DFT results

According to PW91, tetragonal lead titanate (ε_[001] = -1.6%, uniaxial) has a strain energy of 0.354 meV per atom and a σ (uniaxial, tension positive) of -0.419 GPa.